Simulation summary

HSE06 hybrid DFT predicts that TiNi₂Al (space group No. 123) has a lowest optical phonon at the zone centre (negative if imaginary) of 145.7 cm⁻¹.
MS-B86bl predicts that Fe₂Ir₂Co₂GaSi (space group No. 115) (remark: doubtful: it includes the strain energy of another functional's geometry) has a formation energy of -0.36 eV/atom.
DFT (PBEsol) gives BaSrCaFeSe₆ (space group No. 131) a density of 5.135 g/cm³, a mean distance to the nearest neighbour of 2.620 Å, a lattice constant a of 7.151 Å, a lattice constant c of 10.05 Å and a mean distance from the Se site to its first shell of neighbours of 2.342 Å.
HSE06 hybrid DFT gives SrO (space group P63/mmc) (-1% biaxial strain in the (11-20) plane) a lattice constant a of 3.532 Å, a lattice constant c of 6.145 Å, a density of 5.142 g/cm³, a mean distance to the nearest neighbour of 2.547 Å, a shortest distance from Sr to its first shell of neighbours of 2.547 Å and a longest distance from Sr to its first shell of neighbours of 2.566 Å. As measured, unstrained SrO (cubic, Fm-3m) has a density of 4.99 g/cm³ (single crystal, 300 K).
DFT (PBEsol) predicts that SrPbSSe (space group No. 160) has a static dielectric constant of 26.1.
r2SCAN meta-GGA predicts that W5Mo3 (space group P4/mmm) has a volume of 15.8 Å³/atom.
r2SCAN meta-GGA gives ilmenite-type ZnTiO₃ (+2% biaxial strain in the (0001) plane) a mean electron effective mass of 3.11 m_e.
r2SCAN meta-GGA gives vacancy-ordered double perovskite Rb2PtCl6 (space group Fm-3m) (+0.5% biaxial strain in the (001) plane) (remark: without LO-TO splitting) a highest zone-center phonon frequency of 338 cm-1.
PET-OMat-S (machine-learned potential) gives SrY₃Mg₄ (space group No. 123) a shear modulus (Hill average) of 17.64 GPa, a Young's modulus (Hill average) of 45.23 GPa, an elastic constant C11 of 70.89 GPa, an elastic constant C12 of 3.44 GPa, an elastic constant C13 of 29.18 GPa and an elastic constant C33 of 45.30 GPa.
r2SCAN meta-GGA predicts that Cs4MgCdSn2 (space group Cm) has a volume of 47.3 Å³/atom.
DFT (PBEsol) predicts that Lu₂NbVO₈ (space group No. 119) has a mean electron effective mass of 1.35 m_e.
DFT (PBEsol) predicts that AlNb₂Mo (space group No. 123) has a formation energy of -0.15 eV/atom.